Computed values

Task: estimate the r2SCAN meta-GGA result for Ra3Sr3S5O in Cm.
Answer: mean interatomic distance between sulfur and its 6 nearest neighbouring atoms 3.143 Å and mean interatomic distance between oxygen and its 6 nearest neighbouring atoms 2.916 Å

Task: estimate the r2SCAN meta-GGA result for Pb3SnSeS3 in Cm.
Answer: mean interatomic distance between sulfur and its 6 nearest neighbouring atoms 2.986 Å and mean interatomic distance between selenium and its 6 nearest neighbouring atoms 3.054 Å

Q: What does r2SCAN meta-GGA give for Sr3CaSO3 in Amm2?
A: The mean interatomic distance between sulfur and its 6 nearest neighbouring atoms is 2.779 Å.

Q: What does r2SCAN meta-GGA give for Zr4TeS3 in Pmm2?
A: The mean interatomic distance between sulfur and its 6 nearest neighbouring atoms is 2.681 Å.

Q: What does r2SCAN meta-GGA give for SrSn4Se2S3 in Imm2?
A: The mean interatomic distance between sulfur and its 6 nearest neighbouring atoms is 2.970 Å.

Q: What does r2SCAN meta-GGA give for Hf3SeS2 in Cmcm?
A: The mean interatomic distance between sulfur and its 6 nearest neighbouring atoms is 2.633 Å.

Task: estimate the r2SCAN meta-GGA result for BaSr2CaS4 in P2/m.
Answer: mean interatomic distance between sulfur and its 6 nearest neighbouring atoms 3.036 Å

Task: estimate the r2SCAN meta-GGA result for La3NOS2 in C2/m.
Answer: mean interatomic distance between sulfur and its 6 nearest neighbouring atoms 3.088 Å